Calculated properties

compound, space group, theory, remark, magnetization M [μB/atom]
MgPbP2S6, R3, r2SCAN+rVV10, -, 0.00
AgCrS2, C2/m, PBE, -, 0.00
SnTb2S5, Pbam, r2SCAN, 4f moments left out, 0.00
RbZn2BO3F2, R32, r2SCAN+rVV10, -, 0.00
IrSrAs, P213, r2SCAN, -, 0.00
TiLaNaO4, Ama2, r2SCAN, -, 0.00
NbScO4, P-1, r2SCAN, -, 0.00
NbLi3O4, P63/mmc, r2SCAN, -, 0.00